Simulation summary

When the gas-phase reaction Al(EtCp)I2 → AlI2 + EtCp is calculated with ωB97M(2)//PBE0-D3(BJ) (remark: not checked against measurements), the reaction enthalpy at 298 K is 329.1 kJ/mol. We ran optB88-vdW//PBE0-D3(BJ) on the gas-phase reaction WOCl → WO + Cl (remark: spin-orbit coupling is treated only roughly; a ground state's spin is unsure) and found that its reaction enthalpy at 298 K is 434.2 kJ/mol. We ran PW6B95-D3(BJ)//ωB97X-D3(BJ) on the gas-phase oxidative addition CoCp(CO) + SiH2Cl2 → Co(SiH2Cl)CpCl(CO) (remark: the same calculation in ωB97M-V missed its lab check on transition metals' reaction enthalpies) and found that its reaction enthalpy at 298 K is -32.9 kJ/mol. We ran PBE0-D3(BJ) on the gas-phase reaction Al(N(CH3)2)2(iPr-amd) → Al(CH3CH(CH3)NC(CH3)NCHCH3)(N(CH3)2)2 + CH3 (iPr-amd: N,N'-diisopropylacetamidinate) (remark: not checked against measurements) and found that its reaction enthalpy at 298 K is 307.8 kJ/mol and its reaction entropy at 298 K and 1 bar is 180 J/(mol K). When the gas-phase reaction Al(CH3CH(CH3)O)Cl2 → Al(CH3)Cl2 + CH3CHO is calculated with rev-vdW-DF2//PBE0-D3(BJ) (remark: not checked against measurements), the reaction enthalpy at 298 K is 147.4 kJ/mol. We ran CCSD(T)//ωB97X-D3(BJ) on the gas-phase oxidative addition PtCl2(CO) + NH3 → PtH(NH2)Cl2(CO) (remark: the same calculation in ωB97M-V missed its lab check on transition metals' reaction enthalpies) and found that its reaction enthalpy at 298 K is 14.2 kJ/mol. When the gas-phase ligand exchange MoOF4 + Al(CH3)2Cl → MoOClF3 + Al(CH3)2F is calculated with PBE0-D3(BJ)//ωB97X-D3(BJ) (remark: not checked against measurements), the reaction enthalpy at 298 K is -4.1 kJ/mol. When the gas-phase reaction Cu(dmap)2 + NH3 → Cu(NH2)(dmap) + Hdmap (dmap: 1-dimethylamino-2-propoxo) is calculated with ωB97M(2)//PBE0-D3(BJ) (remark: not checked against measurements), the reaction enthalpy at 298 K is 110.7 kJ/mol. When the gas-phase reaction WCp2H2 + H2O → WCpH2(OH) + CpH is calculated with PBE0-D3(BJ) (remark: not checked against measurements), the reaction enthalpy at 298 K is 152.8 kJ/mol and the reaction entropy at 298 K and 1 bar is 56 J/(mol K). We ran r2SCAN-D4//ωB97X-D3(BJ) on the gas-phase oxidative addition Pt(acac)2 + H2 → PtH2(acac)2 (acac: acetylacetonate) (remark: the same calculation in ωB97M-V missed its lab check on transition metals' reaction enthalpies) and found that its reaction enthalpy at 298 K is -10.1 kJ/mol. We ran PBE0-D3(BJ)//ωB97X-D3(BJ) on the gas-phase reaction Si(CH3)3(OCH3) + cyclo[OSiH2OSiH2] → Si(CH3)3(OSiH2OSiH2OCH3) (second reactant: a molecular model of a siloxane ring of two Si; surface modeled: silica) (remark: not checked against measurements) and found that its reaction enthalpy at 298 K is -153.7 kJ/mol. When the exchange reaction Rh(CH2CHCH2)(CO)2(g) + AlCl3(g) → RhCl(CO)2(g) + Al(CH2CHCH2)Cl2(g) is calculated with PBE0-D3(BJ)//ωB97X-D3(BJ) (remark: not checked against measurements), the reaction enthalpy at 298 K is 159.6 kJ/mol.